Calculated properties

Crystal; Symmetry; Case; Method; Remark; Result
VSn2TaTe7Se; Pm; under 8 GPa; r2SCAN+rVV10; -; density of states within about 0.4 eV of the Fermi energy 0.440 states/eV per atom
CrPt2Al; P4/mmm; -; DFT-LDA; -; "density of states within about 0.4 eV of the Fermi energy 0.571 states/eV per atom; maximum atom-resolved spin moment 3.163 Bohr magnetons"
LaNiNb2O7Cl; P4/mmm; -; PBEsol+SOC; -; "density of states within about 0.4 eV of the Fermi energy 0.313 states/eV per atom; maximum atom-resolved spin moment 1.108 Bohr magnetons; largest orbital moment magnitude on any atom 0.200 Bohr magnetons"
MgTi2O4; Fd-3m; (111) in-plane biaxial strain of -3.6%, no out-of-plane cell relaxation; GFN1-xTB (tight binding); -; "density of states within about 0.4 eV of the Fermi energy 0.961 states/eV per atom; energy difference ΔE with respect to the unstrained lattice 23.66 meV atom⁻¹; average in-plane normal stress (+ tensile, − compressive) -12.98 GPa"
tungsten pentoxide (W2O5); C2/c; -2% (001) biaxial strain; AM05; -; "density of states within about 0.4 eV of the Fermi energy 0.296 states/eV per atom; energy difference ΔE with respect to the unstrained lattice 9.417 meV atom⁻¹; average in-plane normal stress (+ tensile, − compressive) -6.295 GPa"
Sn3MoSe2Te6; P3m1; -; r2SCAN+rVV10; -; density of states within about 0.4 eV of the Fermi energy 0.465 states/eV per atom
AlIn2Sb3; Imm2; -1% strain applied along the [100] axis; DFT (PBEsol); -; "density of states within about 0.4 eV of the Fermi energy 0.351 states/eV per atom; energy difference ΔE with respect to the unstrained lattice 1.287 meV atom⁻¹; axial stress under uniaxial loading (tensile positive) -1.536 GPa"
PtSSe; P3m1; +0.5% uniaxial strain along [11-20]; rev-vdW-DF2; -; "density of states within about 0.4 eV of the Fermi energy 0.263 states/eV per atom; energy difference ΔE with respect to the unstrained lattice 0.210 meV atom⁻¹; axial stress under uniaxial loading (tensile positive) 0.651 GPa"
LaY3Zn3Ga; R3m; R3m ordered phase, 50% dissimilar pairs; BEEF-vdW; -; density of states within about 0.4 eV of the Fermi energy 0.870 states/eV per atom
AgSb2F12; P-1; -0.8% biaxial strain in the (001) plane; HSE06+D3(BJ); doubtful: the average over energy may be far from the value at the Fermi level itself, and can even change the other way; density of states within about 0.4 eV of the Fermi energy 0.172 states/eV per atom
Mo2WPt6Cu3; Cmmm; -; DFT (PBEsol); -; density of states within about 0.4 eV of the Fermi energy 0.541 states/eV per atom
TaSn4S7Se3; P3m1; -; r2SCAN+D3(BJ); -; density of states within about 0.4 eV of the Fermi energy 0.171 states/eV per atom